First-principles data

According to DFT-r2SCAN, PrRhGe in Pnma has a density of states at the Fermi level of 0.68 per eV per atom.
At the DFT-r2SCAN level, La2Ir3CuSb4 in P-4m2 shows a number of electrons in occupied 3d states per Cu atom of 9.7, a copper 3d band centre (filled states only, Fermi level at zero) of -3.24 eV, a number of electrons in occupied 5s states per Sb atom of 1.5, an antimony 5s band centre (filled states only, Fermi level at zero) of -10.32 eV, a number of electrons in occupied 5p states per Sb atom of 3.4 and an antimony 5p band centre (filled states only, Fermi level at zero) of -4.08 eV.